Computed values

NiClBr, sheet, two layers, parallel, Cl over Ni by PBEsol+U -> highest spin magnetic moment among all atomic sites 1.631 μ_B